Simulation summary

| Compound | Space group | Theory | Remark | Result |
|---|---|---|---|---|
| La2 O6 Sc1 Y1 | P-6m2 | HSE06 | - | crystal density 4.321 g/cc; average nearest-neighbor distance 2.261 angstrom; a-axis length 6.051 angstrom; length of lattice vector c 6.152 angstrom; average distance between Sc and its 6 nearest neighbours 2.215 angstrom; average distance between Y and its 6 nearest neighbours 2.270 angstrom |
| Fe5 S8 V1 | Pm | r2SCAN | - | crystal density 4.488 g/cc; average nearest-neighbor distance 2.198 angstrom; a-axis length 8.714 angstrom; b-axis lattice constant 3.218 angstrom; length of lattice vector c 8.795 angstrom; lattice parameter β (conventional cell) 118.4 ° |
| RePtFe2 | C2/m | PBEsol | not the ground state | crystal density 16.49 g/cc; average nearest-neighbor distance 2.489 angstrom; a-axis length 8.332 angstrom; b-axis lattice constant 5.320 angstrom; length of lattice vector c 6.082 angstrom; lattice parameter β (conventional cell) 132.5 ° |
| Nb1 Si2 Zr2 | P4/mbm | r2SCAN | - | crystal density 6.206 g/cc; average nearest-neighbor distance 2.593 angstrom; a-axis length 6.881 angstrom; length of lattice vector c 3.747 angstrom; average distance between Nb and its 4 nearest neighbours 2.723 angstrom |
| Ge4 Hf1 Pd6 | P-6m2 | r2SCAN | - | crystal density 10.53 g/cc; average nearest-neighbor distance 2.535 angstrom; a-axis length 7.546 angstrom; length of lattice vector c 3.544 angstrom; average distance between Pd and its 11 nearest neighbours 2.809 angstrom |
| Co1 Cu2 V1 Zr2 | C2/m | r2SCAN | - | crystal density 7.792 g/cc; average nearest-neighbor distance 2.596 angstrom; a-axis length 8.679 angstrom; b-axis lattice constant 5.109 angstrom; length of lattice vector c 4.842 angstrom; lattice parameter β (conventional cell) 123.6 ° |
| Cu4ZnCdSi2S4Se4 | P1 | r2SCAN | - | crystal density 4.823 g/cc; average nearest-neighbor distance 2.259 angstrom; a-axis length 6.574 angstrom; b-axis lattice constant 6.631 angstrom; length of lattice vector c 7.752 angstrom; average distance between Zn and its 4 nearest neighbours 2.449 angstrom |
| Al8 Co1 Ni3 Ru4 | I4/mmm | r2SCAN | - | crystal density 7.124 g/cc; average nearest-neighbor distance 2.512 angstrom; a-axis length 8.155 angstrom; length of lattice vector c 5.995 angstrom; average distance between Co and its 8 nearest neighbours 2.497 angstrom; average distance between Ni and its 8 nearest neighbours 2.542 angstrom |